DFT results

1. Mo3AsP2 (P-6m2, #187): PBEsol calculated bandgap energy 0.00 eV